crystal, space group, system, theory, a-axis lattice thermal conductivity of a single 100 nm grain [W/m·K], intragrain lattice thermal conductivity along b for a grain size of 100 nm [W/m·K], lattice thermal conductivity κ_L of an individual 100 nm crystallite along the c axis [W/m·K]
Ba₃In₂P₄O₁₆, P2₁/c, 300 K, r²SCAN, 1.0, 1.2, 1.4
Pr₄Na₅Ge₄O₁₆F, I4̄, 300 K, r²SCAN, 0.95, 0.95, 1.3
LiYSiO4, P21/c, at 300 K, r²SCAN, 5.5, 4.4, 4.0
SnAg₂BaSe₄, I222, 300 K, r2SCAN+rVV10, 0.58, 0.40, 0.37
MnBaO₂Br, Cmcm, 300 K, r2SCAN+U, 3.1, 1.0, 8.2
MnLa₄Si₃O₁₃, P6₃, 600 K, r2SCAN+U, 1.2, 1.2, 1.3
Al₂BaTe₄, P4/nbm, 600 K, r2SCAN+rVV10, 0.62, 0.62, 1.2
Ru₃Ba₄NaO₁₂, P6₃mc, 300 K, r²SCAN, 1.7, 1.7, 1.1